Computed values

| Formula | Space group | System | Functional | Remark | Result |
|---|---|---|---|---|---|
| surface reaction CH2C(O)CHC(O)CHO_ads → CH2C(O)CHC(O)CO_ads + H_ads on single-crystal Cu(111) | - | - | optB88-vdW//rev-vdW-DF2 | not checked against measurements | ΔE of reaction with adsorbates at infinite separation 0.52 eV |
| rhombohedral AlF3 | - | Sb atom occupying an Al lattice site | r2SCAN with HSE06 band edges | an unsure finite-size correction; the host's gap may be too narrow | (2+/+) double donor level above the valence band 3.83 eV; (2+/+) double donor level below the conduction band 6.68 eV |
| Si(111), with one CH3 on each top Si atom | - | recoil ejection of H from the surface, kick along the outward normal to the H atom, which has 1 H-C bond to the surface and is outermost, 1.15 nm² cell at 0 K | HSE06 on r2SCAN geometries | the same calculation in r2SCAN missed its lab check on differences between elements' cohesive energies | unrelaxed removal energy of neutral H (all atoms fixed) 4.71 eV |
| neutral Os atom interacting with a second neutral Os atom in vacuum | - | lowest electronic state found, relative to the separate atoms | scalar-relativistic CCSD(T) | not checked against measurements | energy relative to the separated atoms at R = 0.45 Å 7593.8 eV; energy relative to the separated atoms at R = 0.5 Å 5334.8 eV |
| a free-standing (011) film of 8 cation layers cut from monoclinic (P21/c) HfO2 | - | with 3 × (O replaced by 2 F) on each face per 37 Å² cell | r2SCAN+rVV10 | not checked against measurements | average bond length in cation layer 1 from the surface (averaged over both surfaces) 2.066 Å; average bond length in cation layer 2 from the surface (averaged over both surfaces) 2.113 Å; average bond length in cation layer 3 from the surface (averaged over both surfaces) 2.128 Å; average bond length in cation layer 4 from the surface (averaged over both surfaces) 2.129 Å |
| a-InGaZnO4 (cooling rate 270 K/ps) | - | O atom (bonded to 2 Ga and 1 Zn; to 1 In, 2 Ga and 1 Zn without the defect; 3.44 Å from the defect) at interstitial H (charge -1; as a hydroxyl; nearest metals Ga at 2.5 Å, Zn at 2.6 Å, Zn at 2.7 Å, In at 2.7 Å and Zn at 2.8 Å) | DFT (r2SCAN) | not checked against measurements; a learned potential made the glass; it may ionize in a larger cell; metals trap two of the electrons, and in HSE06 such forms are almost never as stable as charge +1; includes a lasting rearrangement of the glass; without the cell's charged background, about 0.2 eV higher per unit of positive charge; with the core hole its sign may differ | initial-state oxygen 1s core-electron binding energy minus its mean value in the film without defects 0.41 eV; change in the atom's initial-state O 1s binding energy on introducing the defect 0.08 eV |
| CCHCHC(C)C on Ru(10-15) | - | - | rev-vdW-DF2 | - | net atoms-in-molecules (AIM) charge of the adsorbate -1.63 e; change in work function due to adsorption of one adsorbate per 1.35 nm² -0.17 eV; maximum harmonic vibrational wavenumber of the adsorbate 3032 cm^-1 |
| the reaction C2H6* → C2H5* + H* on Rh(111) | - | - | rev-vdW-DF2 | this method missed its lab check | activation energy from the adsorbed reactant 0.57 eV; energy of the activated complex relative to the reactant in the gas phase 0.29 eV |
| α-quartz SiO2 | P3_221, trigonal | Ga atom occupying a Si lattice site paired with a C atom occupying an O lattice site, charge 0, spin 1/2, about C1 symmetry, nucleus: Ga with 2 O at 1.75 to 1.77 Å and 1 C at 1.89 Å, part of the defect, 1.89 Å from the atom with the most spin | hybrid DFT (HSE06) | the isotropic part lacks core polarization | Fermi contact term for ⁶⁹Ga -247 MHz; ⁶⁹Ga anisotropic hyperfine parameter b (A∥ = a + 2b) 5.88 MHz |
| fluorinated α-Al2O3 (0001) surface with an F coverage of 10.2 nm⁻² | - | reaction Al(CH3)3* → Al vacancy + Al(CH3)3(g) at a top Al atom (originally bonded to 3 F and 3 O), in a rebuilt form of the surface, 1.37 nm² cell | RPBE//r2SCAN+rVV10 | not checked against measurements; a state may be metastable; the starting site has a lower form; the surface has many rebuilt forms, and lower ones may exist | etch product desorption energy 1.40 eV |
| 4H-SiC | P6_3mc, hexagonal | Cu atom occupying a Si lattice site, 4H polytype, charge -2, spin 1/2, on the hexagonal site of Si, about Cs symmetry, nucleus: Si with 4 C at 1.85 to 1.91 Å, 3.05 Å from the atom with the most spin, mean of 2 alike | hybrid DFT (HSE06) | rough, as it's sensitive to the k-mesh; the isotropic part lacks core polarization | ²⁹Si a_iso 10.7 MHz; anisotropic HF interaction constant b for ²⁹Si (defined by A∥ = a + 2b) -1.07 MHz |
| the reaction HBr* + O* → OH* + Br* on Mo(110) | - | - | RPBE//rev-vdW-DF2 | not checked against measurements | ΔE of reaction with adsorbates at infinite separation -1.38 eV |